DFT results

r²SCAN+rVV10 with HSE06 band edges gives Fm-3m BaF2(111) on Fm-3m Tl2PtCl6(111) a valence band step from Tl2PtCl6 to BaF2 of -1.65 eV and a conduction band step from Tl2PtCl6 to BaF2 of 4.63 eV.

r²SCAN+rVV10 gives MgO2H2 (0001) on a GaP (110) substrate a work of separation of 0.223 J m⁻², a smallest cross-interface atomic separation of 2.60 angstrom and a dipole potential step across the interface of -0.243 eV.